Calculated properties

We ran SevenNet-0 (machine-learned potential) on TiCu2N2 (P-3m1) and found that its bulk modulus is 155 GPa.

We ran GGA-PBEsol on InNa2BO4 (I-4) and found that its bulk modulus is 87 GPa.

When RuZr6S (P-1) is calculated with GGA-PBEsol, the bulk modulus is 117 GPa.

We ran PET-OMat-S+D3(BJ) (machine-learned potential) on Sc2GaAl2N5 (I-4m2) and found that its bulk modulus is 169 GPa.

When ordered Mg0.25Cd0.75Te0.25Se0.75 (Cm) is calculated with PET-OMAD-S (machine-learned potential), the bulk modulus is 46 GPa.

We ran r²SCAN on PtVGe (P21/m) and found that its bulk modulus is 200 GPa.

When InLa6Se8 (Fm-3m) is calculated with GGA-PBEsol, the bulk modulus is 63 GPa.

When Ga2Mn3Ni3 (Pmmm) (at the lattice parameters of Ni3Zn3Ga2) is calculated with r²SCAN, the bulk modulus is 157 GPa.

When Ga3InBP5 (R3m) is calculated with MACE-MPA-0 (machine-learned potential), the bulk modulus is 76 GPa.

When Cu3V (P63/mmc) (at the lattice parameters of VPd3) is calculated with MACE-MPA-0 (machine-learned potential), the bulk modulus is 51 GPa.

We ran HSE on LaAsO3 (R3m) and found that its bulk modulus is 56 GPa.

We ran MACE-MPA-0 (machine-learned potential) on HgSn2Pb3Te6 (C2/m) and found that its bulk modulus is 36 GPa.

When ZrRhAl5 (P4/mmm) is calculated with PET-OMAD-S (machine-learned potential), the bulk modulus is 110 GPa.

When GaNi3Ca2 (R-3m) is calculated with r²SCAN, the bulk modulus is 92 GPa.

We ran PET-MAD-S 1.6 (machine-learned potential) on AgNaSc2Te4 (Ima2) and found that its bulk modulus is 46 GPa.

We ran r²SCAN on Nb3MoN2 (P3m1) and found that its bulk modulus is 250 GPa.

We ran PET-OMAD-S (machine-learned potential) on Au8Ag (I4/mmm) and found that its bulk modulus is 153 GPa.

When Pt3Cu5 (Cmmm) is calculated with SevenNet-l3i5 (machine-learned potential), the bulk modulus is 166 GPa.

We ran SevenNet-0 (machine-learned potential) on BaMgAu (P-62m) (remark: doubtful: it relaxed to a cell whose proportions differ from the given one's by over 8%) and found that its bulk modulus is 28 GPa.

We ran GGA-PBEsol on In2PdNi5 (I4/mmm) and found that its bulk modulus is 177 GPa.

When Ga2HgCoSr (P4/mmm) is calculated with MACE-MPA-0 (machine-learned potential), the bulk modulus is 65 GPa.

When Ga2InB2As5 (Imm2) is calculated with MACE-MPA-0 (machine-learned potential), the bulk modulus is 61 GPa.

We ran r2SCAN+D3(BJ) on CaS2 (Pna21) and found that its bulk modulus is 53 GPa.

When half-Heusler TiPtSn (F-43m) is calculated with GGA-PBEsol, the bulk modulus is 152 GPa.